Formula	Symmetry	Method	Result
orthorhombic Ni3Y2Si5	Ibam, No. 72	phonons alone in r²SCAN, at 300 K	r2SCAN electron mean free path at room temperature, including any spin-orbit correction 11.1 nm; r2SCAN electron-phonon resistivity at room temperature, SOC-corrected where applicable 23.16 micro-ohm cm
Y3ZrPd12	P4/mmm	phonons alone in r²SCAN, at 300 K	r2SCAN electron mean free path at room temperature, including any spin-orbit correction 27.3 nm; r2SCAN electron-phonon resistivity at room temperature, SOC-corrected where applicable 8.52 micro-ohm cm
tetragonal Zn3Ni	I4/mmm, No. 139	phonons alone in r²SCAN, at 300 K	r2SCAN electron mean free path at room temperature, including any spin-orbit correction 12.9 nm; intrinsic (phonon-limited) resistivity ρ at room temperature 8.86 micro-ohm cm
Co3Nb2Si Laves phase	-	phonons alone in r²SCAN, at 300 K	r2SCAN electron mean free path at room temperature, including any spin-orbit correction 1.2 nm; r2SCAN electron-phonon resistivity at room temperature, SOC-corrected where applicable 122.46 micro-ohm cm
orthorhombic ZnSc2N	Cmcm, No. 63	phonons alone in r²SCAN, at 300 K	r2SCAN electron mean free path at room temperature, including any spin-orbit correction 5.8 nm; r2SCAN electron-phonon resistivity at room temperature, SOC-corrected where applicable 40.48 micro-ohm cm
monoclinic Zr5ScN6	C2/m, No. 12	phonons alone in r²SCAN, at 300 K	r2SCAN electron mean free path at room temperature, including any spin-orbit correction 5.7 nm; intrinsic (phonon-limited) resistivity ρ at room temperature 18.17 micro-ohm cm
monoclinic Ti2Sc3N4	C2/m, No. 12	phonons alone in r²SCAN, at 300 K	r2SCAN electron mean free path at room temperature, including any spin-orbit correction 6.6 nm; intrinsic (phonon-limited) resistivity ρ at room temperature 41.96 micro-ohm cm
CuTl2P	R3m	the Boltzmann equation for a metal (on r²SCAN's electron-phonon coupling, with PBEsol's spin-orbit correction)	r2SCAN electron mean free path at room temperature, including any spin-orbit correction 5.5 nm; intrinsic (phonon-limited) resistivity ρ at room temperature 71.81 micro-ohm cm; r2SCAN square-wire resistivity ρ (w = 8 nm, T = 300 K, any SOC correction included) 68.8 micro-ohm cm; electron Drude lifetime τ_D at room temperature from r2SCAN, with spin–orbit correction if any 7.2 fs; ρ_max/ρ_min over directions (r2SCAN, SOC-corrected where applicable) 27.87; r2SCAN electron-phonon resistivity at room temperature in the lowest-resistivity direction, including any SOC correction 48.73 micro-ohm cm